DFT results

Formula, Symmetry, Theory, Remark, Result, experiment
rock-salt CdO, -, GGA-PBE, doubtful, Hill-averaged shear modulus GH 43.14 GPa; VRH Young's modulus 116.2 GPa; C11 178.5 GPa; C12 99.58 GPa; C44 45.77 GPa; isotropic Poisson ratio (VRH) 0.346, -
ScAlO3, R3c, SevenNet-l3i5 (machine-learned potential), -, Hill-averaged shear modulus GH 95.96 GPa; VRH Young's modulus 245.4 GPa; C11 356.6 GPa; C12 164.0 GPa; C13 103.0 GPa; C33 254.6 GPa, "ScAlO3 (perovskite, Pnma): shear modulus = 140 GPa (isotropic aggregate value)"
Ni3Ru5Ge2Si2, Pm, MACE-MPA-0 (machine-learned potential), -, Hill-averaged shear modulus GH 61.50 GPa; VRH Young's modulus 168.1 GPa; maximum phonon frequency at Γ (simulation cell) 295.9 cm⁻¹; mixing energy relative to Ni4GeSi and Ru4GeSi in the Pmn21 structure 11.90 meV atom⁻¹, -
TiIrO4, Cmmm, SevenNet-l3i5 (machine-learned potential), -, Hill-averaged shear modulus GH 77.47 GPa; VRH Young's modulus 209.2 GPa, -
YInAl6O12, P1, MACE-MPA-0 (machine-learned potential), -, "Hill-averaged shear modulus GH 69.37 GPa; VRH Young's modulus 181.3 GPa; maximum phonon frequency at Γ (simulation cell) 779.7 cm⁻¹; mixing energy relative to InAl3O6 and YAl3O6 in the Cm structure -0.282 meV atom⁻¹; isotropic Poisson ratio (VRH) 0.306; speed of sound (longitudinal, polycrystalline) 7.725 km s⁻¹", -
TiSnSi8C10, R3m, PET-OMat-S+D3(BJ) (machine-learned potential), -, Hill-averaged shear modulus GH 128.7 GPa; VRH Young's modulus 316.8 GPa; C11 410.5 GPa; C12 101.8 GPa; C13 65.73 GPa; C33 477.5 GPa, -
Mg4AsCl5, P-62m, DFT-LDA, -, Hill-averaged shear modulus GH 9.51 GPa; VRH Young's modulus 26.51 GPa; C11 54.63 GPa; C12 50.60 GPa; C13 14.44 GPa; C33 110.8 GPa, -
zinc-blende ZnO, -, PBEsol+D3(BJ), -, Hill-averaged shear modulus GH 21.95 GPa; VRH Young's modulus 62.91 GPa; C11 166.9 GPa; C12 151.9 GPa; C44 43.33 GPa, "ZnO (P63mc): shear modulus = 47 GPa, Young's modulus = 123.5 GPa (polycrystal, 298 K)"
PtPdNi2Si3Ge, Pm, PET-OMat-S (machine-learned potential), -, Hill-averaged shear modulus GH 62.90 GPa; VRH Young's modulus 165.8 GPa; maximum phonon frequency at Γ (simulation cell) 387.2 cm⁻¹; mixing energy relative to PtPdNi2Si4 and PtPdNi2Ge4 in the Pm structure 0.197 meV atom⁻¹, -
Ge13Si, R3m, SevenNet-l3i5 (machine-learned potential), -, Hill-averaged shear modulus GH 28.79 GPa; VRH Young's modulus 75.07 GPa; C11 104.2 GPa; C12 45.48 GPa; C13 42.58 GPa; C33 104.2 GPa, -
Mg2AuCd, Fm-3m, MACE-MPA-0 (machine-learned potential), -, Hill-averaged shear modulus GH 16.76 GPa; VRH Young's modulus 45.86 GPa; C11 62.77 GPa; C12 55.43 GPa; C44 39.99 GPa; isotropic Poisson ratio (VRH) 0.368, -
Al4In2P3As3, Cm, PET-OMat-S (machine-learned potential), -, Hill-averaged shear modulus GH 36.79 GPa; VRH Young's modulus 93.19 GPa; maximum phonon frequency at Γ (simulation cell) 407.0 cm⁻¹; mixing energy relative to In2PAs and Al2PAs in the Cm structure 15.93 meV atom⁻¹; isotropic Poisson ratio (VRH) 0.267; estimated Vickers hardness (empirical correlation) 5.555 GPa, -
Cd2Hg6SSeTe6, Pm, Stillinger-Weber (force field), -, "Hill-averaged shear modulus GH 16.50 GPa; VRH Young's modulus 44.10 GPa; maximum phonon frequency at Γ (simulation cell) 324.8 cm⁻¹; mixing energy relative to Cd8SSeTe6 and Hg8SSeTe6 in the Pmm2 structure -0.791 meV atom⁻¹; isotropic Poisson ratio (VRH) 0.337; speed of sound (longitudinal, polycrystalline) 2.982 km s⁻¹", -
FeNiB, Ima2, PET-OMat-S (machine-learned potential), -, "Hill-averaged shear modulus GH 94.66 GPa; VRH Young's modulus 250.9 GPa; isotropic Poisson ratio (VRH) 0.326; speed of sound (longitudinal, polycrystalline) 6.856 km s⁻¹; transverse elastic wave velocity in the polycrystal 3.488 km s⁻¹; Debye characteristic temperature from elastic data 561.2 K", -
HfNbN2, P-3m1, PET-OMat-S (machine-learned potential), -, Hill-averaged shear modulus GH 152.4 GPa; VRH Young's modulus 388.4 GPa; C11 510.8 GPa; C12 183.5 GPa; C13 167.5 GPa; C33 525.0 GPa, -
GaAl3As4, Pm, GGA-PBEsol, -, "Hill-averaged shear modulus GH 38.98 GPa; VRH Young's modulus 98.99 GPa; isotropic Poisson ratio (VRH) 0.270; estimated Vickers hardness (empirical correlation) 5.886 GPa; speed of sound (longitudinal, polycrystalline) 5.500 km s⁻¹; transverse elastic wave velocity in the polycrystal 3.088 km s⁻¹", -